When C22H24CoN4O8 [P-1] is calculated with HSE, the theoretical band gap is 4.0 eV.